We ran r2SCAN meta-GGA on interstitial N in 4H-SiC (P63mc) (net spin 1 μB at charge +2 and 0 μB at charge +1) (remark: one charge would lose its carrier to a band; such values missed their lab check) and found that its relaxation energy (charge +2, from the geometry of charge +1) is 0.37 eV, its Huang Rhys factor (charge +2, from the geometry of charge +1) is 5.3, its effective phonon energy (charge +2, along the +2/+1 configuration coordinate) is 61 meV, its relaxation energy (charge +1, from the geometry of charge +2) is 0.46 eV, its Huang Rhys factor (charge +1, from the geometry of charge +2) is 6.2 and its effective phonon energy (charge +1, along the +2/+1 configuration coordinate) is 68 meV.
We ran B2GP-PLYP-D3(BJ)//ωB97X-D3(BJ) on the gas-phase dissociative ionization e⁻ + AlMe(SH) → AlMe + SH⁺ + 2 e⁻ (remark: not checked against measurements) and found that its thermochemical threshold energy at 0 K is 12.87 eV.
When W(110) with adsorbed COS and no other surface species or termination layer (adsorbed as the whole molecule, 0.88 per square nanometre) is calculated with rev-vdW-DF2 (remark: the same calculation in r2SCAN+rVV10 missed its lab check; at best metastable, as a reacted form is lower in r2SCAN+rVV10), the adsorption energy (negative if bound) is -2.84 eV.
When a free-standing 0.75 nm thick (100) film of RuAl (Pm-3m) (5 atomic layers, both faces Al-terminated, with 5.6 H atoms/nm² adsorbed in an ordered layer on the top face) is calculated with RPBE on rescaled r2SCAN geometries (remark: not checked against measurements), the adsorption energy per H atom (against ½ H2, negative if bound, without zero-point energy) is -0.01 eV.
When a Ti atom occupying a Ga lattice site (TiGa) in corundum-type Ga2O3 is calculated with HSE06 hybrid DFT (remark: this method missed its lab check on levels), the emission width at 300 K (hole capture at charge 0) is 0.72 eV.
When gaseous CoH(chd) (name: (1,3-cyclohexadiene)hydridocobalt) is calculated with ωB97M-V without VV10//ωB97X-D3(BJ), the dipole moment is 3.12 D.
We ran PBEsol ΔSCF on r2SCAN+rVV10 geometries on a surface O atom (bonded to H, and to C of the adsorbate; 0.2 Å below the adsorbate-free surface's top heavy atom) beside reacted CF2 (turned into CH2F2O (with H2O from the slab, with no bond to the surface)) on a-Al2O3 (7.2 OH/nm²) (adsorbed at an areal density of 0.90/nm²) (remark: its lab check passed, but had no case like this; one small patch, and a learned potential made the glass; the surface is metastable, as it has a lower form; other products may be lower) and found that its core-level O 1s binding energy (from the vacuum level of the adsorbate-free surface, calibrated to one measured line) is 540.45 eV and its core-level O 1s binding-energy shift (relative to the substrate's own line) is 4.41 eV.
When BH2N(C(CH3)(NCH3))(CH3) adsorbed on Rh(111) is calculated with detailed balance with unit sticking on optB88-vdW//rev-vdW-DF2 (remark: the same calculation in rev-vdW-DF2 missed its lab check on binding energies), the log10 of the desorption rate constant in s⁻¹ (200 °C) is -9.1, the log10 of the desorption rate constant in s⁻¹ (300 °C) is -4.1 and the log10 of the desorption rate constant in s⁻¹ (400 °C) is -0.6.
When the Si-terminated CoSi2(111) surface with one Si atom at 1.5 Å depth replaced by Mo is calculated with rev-vdW-DF2 (remark: this method missed its lab check on pure metals; the thin clean slab is slightly more stable with its upper planes slid), the substitution energy (Mo taken from solid Mo, Si returned to solid Si) is 0.78 eV and the segregation energy (from the like site 6.1 Å deep, negative if this site is favored) is 0.26 eV.
When WAlB (Cmcm) (monocrystalline, zero surface specularity, mean over crystallographic orientations) is calculated with r2SCAN+SOC + a Boltzmann size-effect model (remark: not checked against measurements; its bulk resistivity comes from a calculation that missed its lab check), the thin-film resistivity at 295 K (5 nm thick) is 73.6 μΩ cm, the thin-film resistivity at 295 K (10 nm thick) is 55.4 μΩ cm, the thin-film resistivity at 295 K (20 nm thick) is 45.5 μΩ cm and the thin-film resistivity at 295 K (50 nm thick) is 39.4 μΩ cm.
We ran r2SCAN+rVV10 on a regular Hf-O bond near the interface of HfO2/nitrided SiO2 on Si(001) (1.1 Å into the amorphous SiO2 from interface 2, the first interface of SiO2 with HfO2, total charge 0, reaction: Hf-O + H2O → Hf-OH + H-O) (remark: one path at one site in one model; not checked against measurements) and found that its forward barrier is 2.08 eV.
When Ge (Fd-3m) with Sn on 3.12% of the Ge sites (1.4×10²¹ cm⁻³) (periodic array of neutral dopants, at the undoped r2SCAN lattice, no spin-orbit coupling, conduction band edge taken at L) is calculated with r2SCAN meta-GGA (remark: not checked against measurements), the shift of the valence band edge on doping (aligned at the host's cores) is 0.039 eV, the spectral weight kept by the valence band edge is 98 %, the share of the valence band edge on Sn is 4.6 %, the shift of the conduction band edge on doping (aligned at the host's cores) is 0.038 eV, the spectral weight kept by the conduction band edge is 97 % and the share of the conduction band edge on Sn is 2.3 %.